First-principles data

| crystal | case | functional | remark | zinc 2p core-level binding energy minus its mean value in the film without defects [eV] |
|---|---|---|---|---|
| amorphous In-Zn-O with In:Zn = 1:5 | Zn atom (neighbours O at 1.86, 1.87 and 1.92 Å; nearest metal Zn at 2.75 Å; 2.21 Å from the defect) at an O vacancy (charge +2; the missing O was bonded to 4 Zn; nearest metals Zn at 2.2 Å, Zn at 2.2 Å, Zn at 2.3 Å, Zn at 2.6 Å and In at 2.9 Å) | r2SCAN ΔSCF | not checked against measurements; a learned potential made the glass; without the cell's charged background, about 0.2 eV higher per unit of positive charge | 0.68 |
| amorphous InGaZnO4 of low density (5.24 g/cm³) | Zn atom (neighbours O at 1.90, 1.97 and 1.98 Å; H at 1.72 Å; nearest metal Ga at 3.01 Å; 1.72 Å from the defect) at an O vacancy holding two H (charge 0; as two H on metals; the missing O was bonded to 1 In, 1 Ga and 1 Zn; nearest metals Ga at 1.7 Å, Zn at 2.0 Å, In at 2.6 Å, Zn at 3.0 Å and In at 3.6 Å) | LAK ΔSCF on r2SCAN geometries | not checked against measurements; a learned potential made the glass; includes a lasting rearrangement of the glass | -0.09 |